DFT results

cubic Y2O3, native oxygen interstitial, charge +1, spin 1/2, about C1 symmetry, nucleus: Y with 6 O at 2.16 to 2.32 Å, 2.29 Å from the atom with the most spin / DD-PBE0 on HSE06 geometries (remark: the isotropic part lacks core polarization) / ⁸⁹Y isotropic hyperfine coupling constant 4.11 MHz / anisotropic ⁸⁹Y hyperfine parameter b (A∥ = a + 2b) 0.12 MHz